DFT results

Compound  Symmetry  Case  Functional  Result
C1 N2 Ti3  P4/nmm  point defect V_C^{×}, 48-site supercell, all Δμ = 0 relative to the elemental phases  DFT-PBEsol  defect formation energy 0.94 eV
chalcopyrite zinc germanium arsenide  -  point defect Fe_Zn, 1 of 8 replaced  DFT-PBEsol  total spin moment per cell 2 μB; largest single-site spin moment (m_max) 1.693 μB
Al3 Cu2  P-3m1  -  r2SCAN+D3(BJ)  density of electronic states g(E) within roughly 0.4 eV on either side of the Fermi level 0.232 states/eV per atom
Cs2 F5 Hg1  P4/mmm  -  BEEF-vdW  density of electronic states g(E) within roughly 0.4 eV on either side of the Fermi level 0.441 states/eV per atom